Within LDA, the (100) facet of orthorhombic YPt2Si in Pnma (d_slab = 10.9 Å) is found to have a N(E) within ~0.2 eV of EF of 0.606 states/eV per atom. A substitutional Ge impurity at the Si site in tetragonal CoPdSi in P4/nmm (substituted fraction x = 1/8) was studied in r2SCAN, where its substitution energy E_sub equals 0.8 eV. Within PBEsol, a substitutional Cd impurity at the Mg site in cubic Sr2MgAg in Fm-3m (substituted fraction x = 1/8) is found to have a N(E) within ~0.4 eV of EF of 0.783 states/eV per atom. Within r2SCAN+SOC, the (100) surface of VRh in Cmmm (8.6 Å film) is found to have a N(E) within ~0.2 eV of EF of 1.068 states/eV per atom. Within HSE06, the (11-20) surface of NiAs-type CoSb in P63/mmc (9.6 Å film) is found to have a theoretical band gap of 0.0 eV. Within PET-OMat-S (machine-learned potential), a substitutional Ge impurity at the Al site (next to 6 Al, 3 Hf and 3 Nb) in trigonal Hf3NbAl2C2 in P3m1 (substituted fraction x = 1/8) is found to have a substitution energy E_sub of -0.4 eV. The (10-10) facet of hexagonal YPtNi in P-62m (d_slab = 11.7 Å) was studied in HSE06, where its N(E) within ~0.2 eV of EF equals 0.449 states/eV per atom. A substitutional Mg impurity at the Ag site in tetragonal W4Ag in I4/m (substituted fraction x = 1/5) was studied in LDA (remark: doubtful: it includes the strain energy of another functional's geometry), where its substitution energy E_sub equals -0.9 eV. The (100) surface of WZnAl2 in I-4m2 (5.5 Å film) was studied in HSE06 (remark: doubtful: it includes the strain energy of another functional's geometry), where its specific surface energy equals 2.5 J/m^2. Within LDA, the (001) facet of orthorhombic Nb6Mn5Ru in Immm (d_slab = 19.4 Å) is found to have a work function Φ of 4.6 eV. The (100) facet of orthorhombic MgNiIn in Pnma (d_slab = 12.8 Å) was studied in HSE06 (remark: doubtful: it includes the strain energy of another functional's geometry), where its specific surface energy equals 1.1 J/m^2. monoclinic Y2Nb3C4 in C2/m was studied in HSE06 (remark: doubtful: it includes the strain energy of another functional's geometry), where its ΔEf equals -0.6 eV per atom.